r²SCAN+rVV10 predicts that a neutral In-site vacancy (V_In) in CuPt-ordered InAs0.5P0.5 (under In-rich growth conditions, 3a site at x = 0, y = 0, z = 0) (remark: ends as As on In's site beside a vacancy of As) has a total moment difference (final − initial) of 0.9 μB. r²SCAN gives a neutral Y-site vacancy (V_Y) in MgPdY (P-62m, hexagonal) (Y-rich limit) (remark: ends as Mg on Y's site beside a vacancy of Mg) a total moment difference (final − initial) of 0.0 μB.